Computed values

1. Hf6CoBi2 (P-62m, No. 189): r2SCAN mean Hf on-site force constant 139 N/m, mean Co on-site force constant 102 N/m, mean Bi on-site force constant 167 N/m
2. L12 Ni3Si: r2SCAN F_vib(50 K) 43 meV atom⁻¹, F_vib(100 K) 42 meV atom⁻¹, F_vib(200 K) 30 meV atom⁻¹, F_vib(298 K) 9 meV atom⁻¹, F_vib(600 K) -98 meV atom⁻¹, F_vib(1000 K) -297 meV atom⁻¹
3. AsSeI (P21/c, No. 14), T = 300 K: r2SCAN+rVV10 ω at 50% κph accumulation (100 nm grains) 35 cm-1, ω at 90% κph accumulation (100 nm grains) 78 cm-1
4. BaSi6N8 (Imm2, No. 44): r2SCAN largest component of the Pockels tensor 0.81 pm/V, largest product of the cubed refractive index and the Pockels coefficient 7.87 pm/V, largest n³r divided by the dielectric constant along the field 0.71 pm/V